rhombohedral AgPS2 [R-3] was studied in GGA-PBE, where its mean electron effective mass equals 1.72 electron masses.